DFT results

- CoZnO2 (P3m1): GGA-PBE largest on-site spin moment 2.442 μB
- Hg4S3Se (Pm): PET-OMAD-S (machine-learned potential) formation energy from the elements -0.19 eV atom⁻¹